Simulation summary

compound, symmetry, case, functional, remark, result
Si₃N₄ on polar GaN surfaces, -, N atom (bonded to 4 Ga at 1.94 to 2.08 Å; 3.1 Å from the defect's centre; 6.0 Å into the GaN from the interface at the N face (000-1) of GaN) at an N vacancy (charge -1; 6.0 Å into the GaN from the interface at the N face (000-1) of GaN) in a stack, r²SCAN ΔSCF on HSE06 geometries, atoms' shifts narrowly missed their lab check; one small model of the interface, N 1s CLS vs. the same atom with the defect absent -0.46 eV
Li substituted at the Cu position in non-crystalline Cu₅₀Ta₅₀, -, arithmetic mean over sites, r2SCAN, this method missed its lab check; a learned potential made the glass; only 1 site gave a value; sites were chosen for an easy hop of the host's atom, "ΔEa vs Cu self-diffusion, vacancy hop (barrier difference − binding) -0.40 eV"
the gas-phase ligand exchange SiH(CH3)2(N(CH3)2) + Al(CH3)3 → Si(CH3)3(N(CH3)2) + AlH(CH3)2, -, -, PBE0-D3(BJ)//ωB97X-D3(BJ), not checked against measurements, enthalpy barrier at 298 K with respect to the free reactants on the singlet potential energy surface 56.1 kJ mol⁻¹
gas-phase dissociation Zr(SiH3)(NMe2)3⁻ → Zr(SiH3)(NMe2)2 + NMe2⁻, -, -, ωB97M-V//ωB97X-D3(BJ), not checked against measurements, reaction energy for dissociation at 0 K 3.76 eV
cleavage of one Al–Cl bond in adsorbed Al(CH₃CH(CH₂)CH₃)Cl₂ to give adsorbed Al(CH₃CH(CH₂)CH₃)Cl and Cl on Al-terminated NiAl(100), -, -, harmonic transition-state theory on RPBE//rev-vdW-DF2, -, "log10(k1/s⁻¹), forward step, T = 200 °C 11.1; log10(k1/s⁻¹), forward step, T = 300 °C 11.5; log10(k1/s⁻¹), forward step, T = 400 °C 11.7; log10 of the reverse rate coefficient in s⁻¹ per surface site at 300 °C, for unit coverages of the reacting species 10.6; log₁₀ of the surface reaction probability per collision from the gas phase at 300 °C 0.0"
"chlorine incorporated in place of oxygen in an amorphous oxide of In, Ga and Zn in the atomic ratio 1:3:6", -, "O site, original bond lengths 1.83 Å (Ga), 2.04 Å (Zn), 2.13 Å (In)", HISS, a learned potential made the glass; not checked against measurements; one site in one model, "Fermi level, counted upwards from the conduction band minimum, at which the ion takes two electrons and parts into a neutral O vacancy and a distant ion (charge +1) 0.39 eV"
monoclinic ZrO2, P21/c, "interstitial O next to interstitial O, charge -2, C1 symmetry, atom: one of the defect's two O, with 1 O and 4 Zr as neighbours", r2SCAN, -, "on-site IFC along the stiffest principal axis (rest of the lattice fixed) 30.1 eV/Å²; intermediate principal value of the onsite force-constant tensor Φii (all other atoms clamped) 19.2 eV/Å²; on-site IFC (softest axis, other atoms fixed) 7.52 eV/Å²"
F absorbed interstitially just under the (100) surface of Cu, -, "3 F adatoms per cell (5.1 nm⁻²), the most weakly bound one moved to its preferred site between 2.15 and 4.3 Å deep while the rest remain adsorbed", r²SCAN+rVV10 on rescaled rev-vdW-DF2 geometries, "the same calculation in rev-vdW-DF2 missed its lab check on pure metals; metastable, as a structure with another adatom moved lies lower", energy referenced to fluorine adsorbed on the surface 3.18 eV
the gas-phase protolysis RhCl3F3 + HCl → RhCl4F2 + HF, -, -, CCSD(T)//ωB97X-D3(BJ), "the same calculation in ωB97M-V missed its lab check on activation energies; a large T1 diagnostic; a ground state's spin is unsure; a species has a lower, rearranged form; its basis overbinds saddles with such heavy atoms, so the barrier is probably too low", enthalpy of activation at 298 K relative to the separated reactants on the quartet path -13.6 kJ mol⁻¹
the reaction Ir(C2H4)2Cp(g) + 15/7 AlH(CH3)2(g) → IrAl(s) + 8/7 AlCp(g) + 2 C2H4(g) + 25/7 CH4(g), -, -, r²SCAN+rVV10//rev-vdW-DF2, "this method missed its lab check, putting depositions too far uphill", reaction energy (electronic) -4.09 eV; reaction free energy at 200 °C with each gas at 1 bar -5.72 eV; reaction free energy at 300 °C with each gas at 1 bar -6.08 eV; reaction free energy at 400 °C with each gas at 1 bar -6.43 eV
"fluorine incorporated in place of oxygen in an amorphous oxide of In, Ga and Zn in the atomic ratio 1:4:1", -, at an O position whose bonds measured 1.82 and 1.83 Å to Ga and 2.02 Å to Zn before the defect was introduced, HISS, a learned potential made the glass; not checked against measurements; one site in one model; it settled at another place or with other bonds; includes a lasting rearrangement of the glass, "Fermi level, counted upwards from the conduction band minimum, at which the ion takes two electrons and parts into a neutral O vacancy and a distant ion (charge +1) -0.06 eV"
product complex (PC) for the ligand exchange SiF₂(CH₂CH₃)₂(g) + Zn(C₂H₅)₂(g) → SiF(CH₂CH₃)₃(g) + Zn(C₂H₅)F(g), -, total electron spin 0, PBE0-D3(BJ)//ωB97X-D3(BJ), not checked against measurements, "enthalpy minus the summed enthalpies of the isolated reactants, all at 298 K 0.6 kJ mol⁻¹"
layered hexagonal (held flat) GaN with P on 4.17% of the anion sites, -, "stress-free, Ga48P2N46 cell", HSE06 on r²SCAN+rVV10 geometries, this method missed its lab check, calculated VBM–CBM gap (counting any defect levels) 2.5 eV
C, Fd-3m, "Fe on C's site, charge +1, spin 1/2, about D2d symmetry, nucleus: C with 3 C at 1.51 Å and 1 Fe at 1.75 Å, 1.75 Å from the atom with the most spin, mean of 4 alike", r²SCAN on HSE06 geometries, in a test radical the isotropic part was over 25% off the all-electron value, carbon-13 contact hyperfine coupling -20.2 MHz; ¹³C anisotropic hyperfine parameter b (A∥ = a + 2b) -1.79 MHz
nitrogen vacancy near the interface of (0001)-oriented GaN with HfO₂, -, "3.5-Å depth in GaN relative to interface 2, (0001̄) (N-polar) GaN face adjoining HfO₂, bonded to 4 Ga atoms", HSE06, one site in one model, "net spin magnetic moment in charge state +2 1 Bohr magnetons; smallest Ga-Ga interatomic distance across the vacant site (charge state +2) 3.37 Å; largest Hirshfeld atomic magnetic moment, on Ga, in charge state +2 0.19 Bohr magnetons"
bare Pd(111), -, "surface Pd atom (bonded to 9 Pd, and to C of the adsorbate; 0.2 Å above the adsorbate-free surface's top heavy atom) beside the adsorbed product of the step AlMe3 → AlMe2* + Me*, coverage 0.95 per nm²", RPBE ΔSCF on r²SCAN+rVV10 geometries, "its lab check passed, but had no case like this; the product may have lower forms", "Pd 3d5/2 binding energy (referenced to the Fermi level, calibrated to one measured line) 335.79 eV; XPS chemical shift of Pd 3d5/2 from the substrate component 0.70 eV"
tetragonal Li₂Sn₅, P4/mbm, after r2SCAN structural relaxation, LAK, -, average Fermi velocity 12.4 ×10⁵ m/s
Pt(111) (clean surface), -, "C atom (in C2H5; bonded to 3 H and C) of the adsorbed product of the step ZnEt2 → ZnEt* + Et*, areal coverage of 0.94 per square nanometer", r²SCAN ΔSCF on r²SCAN+rVV10 geometries, not checked against measurements; the program warned about the relaxation's electronic state; the product may have lower forms, "ΔBE (C 1s, adsorbate-free surface WF added) vs. C bonded to 3 H and C in DEZn gas -1.08 eV; initial-state part of the C 1s shift (relative to C bonded to 3 H and C in gaseous ZnEt2, after adding the adsorbate-free surface's work function) 1.10 eV; final-state (screening) part of the C 1s shift (relative to C bonded to 3 H and C in gaseous ZnEt2, after adding the adsorbate-free surface's work function) -2.18 eV"
non-crystalline Al₂O₃ on the (2̄01) plane of beta-phase Ga₂O₃, -, O atom (bonded to 1 H at 0.96 Å and 3 Ga at 2.02 to 2.10 Å; bonded to the added H; 1.4 Å into the β-Ga2O3 from the interface) at an O vacancy with added 2 H (charge +2; 0.6 Å into the amorphous Al2O3 from the interface) in a stack, HSE06, one small model of the interface; the glass has partly ordered; atoms move off their sites, ground-state IAO charge of O -0.68 e
θ-CuAl₂ (112)[11̄0] symmetric tilt grain boundary with W replacing Al, -, solute coverage 1.21 atoms/nm², r²SCAN + Landauer transport, this method missed its lab check on pure metals' clean boundaries; may include another fault beside the boundary; a lower structure may exist; may not be converged, ΔRA relative to the clean boundary 0.313 fΩ m²; specific resistance (resistance × area) 0.901 fΩ m²; average reflection probability R 47.3 %; Landauer conductance per unit cross-sectional area 0.5243 ×10¹⁵ S/m²
amorphous InGaZnO4 with 6.9 OH per nm², -, "Ta atom (in C12H29N3Ta; bonded to 3 N, and to 2 O of the surface) of the adsorbed product of the step O-H* + Ta(NtBu)(NEt2)3 → O-Ta(NtBu)(NEt2)2* + HNEt2, coverage 0.86 per nm²", r²SCAN on r²SCAN+rVV10 geometries, "one small patch, and a learned potential made the glass; the surface is metastable, as it has a lower form; the product may have lower forms", Bader charge on Ta in the ground state 2.52 e; Bader charge of Ta with the core hole (hole charge included) 2.33 e; Bader electron gain ΔN of the adsorbate in response to core ionization (overestimates the transferred charge) 0.35
gas-phase abstraction Nb((CH3)3CN)(N(CH3)2)3 + CH3 → Nb(CH3C(CH2)(CH3)N)(N(CH3)2)3 + CH4, -, -, PW6B95-D3(BJ)//ωB97X-D3(BJ), the same calculation in ωB97M-V missed its lab check on activation energies, enthalpy barrier at 298 K with respect to the free reactants on the doublet potential energy surface 43.8 kJ mol⁻¹
Si–Si scission by HF(aq) in SiH₃-SiH₃ (Si cluster model), -, "6 additional explicit water molecules, 1 M etchant, associative mechanism", ωB97M-V/C-PCM//B3LYP-D4, this method missed its lab check; the change with temperature is unreliable, "log₁₀(k_TST/s⁻¹) per bond (80 °C, [etchant] = 1 M) -3.6"
a-HfO₂ functionalized with OH at 6.7 groups/nm², -, "N atom (in C4H13HfN2O; bonded to 2 C and Hf) of the adsorbed product of the step O-Hf(NMe2)3* + H2O → O-Hf(NMe2)2(OH)* + HNMe2 (earlier: Hf(NMe2)4 binds at O-H and loses NMe2 as HNMe2), areal coverage of 0.84 per square nanometer", r²SCAN+rVV10, "one small patch, and a learned potential made the glass; the product may have lower forms", bond length d(N-C) 1.45 Å; bond length d(N-Hf) 2.04 Å; perpendicular height above the outermost heavy atom of the adsorbate-free substrate 1.9 Å
gaseous SiMe2(OH)2, -, name: dihydroxydimethylsilane, G0W0@ωB97X-D3(BJ)//ωB97X-D3(BJ), -, "vertical ionization energy from occupied level 1 (counted from the HOMO, degenerate levels as one) 10.9 eV; vertical ionization energy from occupied level 2 (counted from the HOMO, degenerate levels as one) 11.9 eV; vertical ionization energy from occupied level 3 (counted from the HOMO, degenerate levels as one) 12.0 eV; vertical ionization energy from occupied level 4 (counted from the HOMO, degenerate levels as one) 13.3 eV; vertical ionization energy from occupied level 5 (counted from the HOMO, degenerate levels as one) 13.4 eV; vertical ionization energy from occupied level 6 (counted from the HOMO, degenerate levels as one) 13.9 eV"
Pt(111)/w-Al₀.₆₇Sc₀.₃₃N(0001)/Pt(111) capacitor in short circuit, -, "8 cation planes, zigzag-chain alloy, strained fcc platinum electrodes, atomically sharp interfaces, single domain, Al interlayer substituting the first metal plane of the top electrode, polarization pointing away from the top electrode", TASK on r²SCAN+rVV10 geometries, not checked against measurements; an electrode reconstructed, "E⊥ in the film (normal to the film plane, negative if opposing P) 0.3 MV/cm"
Si on Hf's site near the interface of monoclinic HfO2(001) on amorphous SiO2, -, "distance from interface 1 into m-HfO₂: 3.9 Å, site bonded to 7 oxygen atoms", TASK, one site in one model; includes a wider rearrangement of the stack; involves a charge at which the stack's own anions bond to each other; the same calculation in HSE06 missed its lab check, "Et − EV (+2/0, m-HfO₂) 0.84 eV"
gaseous TeH(NEtMe), -, name: (ethylmethylamido)hydridotellurium, G0W0@ωB97X-D3(BJ)//ωB97X-D3(BJ), -, "vertical ionization energy from occupied level 1 (counted from the HOMO, degenerate levels as one) 8.2 eV"
cubic ScAl, Pm3̄m, "vacancy-assisted Sn migration, begun from Sn on an Sc site and an Sc vacancy, lowest pair configuration with Sn relocated to an Al site", optB86b-vdW on r²SCAN geometries, not checked against measurements; may not be converged with the cell's size; the host rearranges differently round the pair and the lone vacancy, solute–vacancy binding energy (positive = attractive) 0.57 eV
unfunctionalized MgO(100), -, "ordered monolayer of the thiol C6H6S (R-SH → RS* + H*, R = phenyl, H* on a surface anion), 2-molecule cell, 3.79 molecules/nm²", BEEF-vdW on rev-vdW-DF2 geometries, "not checked against measurements; protons moved, so the layer isn't quite the equation's product", "per-molecule reaction energy ΔEr (from the uncoated surface and gaseous reactant, ΔEr < 0 favorable) -0.57 eV"
amorphous In-Ga-Zn-O (In:Ga:Zn = 2:1:3), -, "O atom (bonded to 1 Ga and 3 Zn; 3.12 Å from the defect) at an O vacancy holding one H (charge -1; as H on metal; the missing O was bonded to 2 In and 1 Ga; nearest metals In at 1.9 Å, Ga at 1.9 Å, In at 2.4 Å, Zn at 2.6 Å and Zn at 3.3 Å)", r2SCAN, "not checked against measurements; a learned potential made the glass; it may ionize in a larger cell; metals trap two of the electrons, and in HSE06 such forms are almost never as stable as charge +1; without the cell's charged background, about 0.2 eV higher per unit of positive charge; with the core hole its sign may differ", "O 1s binding energy shift in the initial-state approximation, relative to the O mean in the pristine film 0.27 eV; O 1s binding energy shift in the initial-state approximation, relative to the same atom without the defect -0.01 eV"
rocksalt-structured Zn₀.₆₇Mg₀.₃₃O with substitutional Al (12.5% of cation sites) and charge-compensating cation vacancies (6.25% of cation sites), -, "0 GPa, Zn₂₃Mg₁₆Al₆O₄₈ quasirandom supercell, single configuration", HSE06 on r²SCAN+rVV10 geometries, the same calculation in r2SCAN+rVV10 missed its lab check, relative energy with respect to the wurtzite phase 46.3 meV per formula unit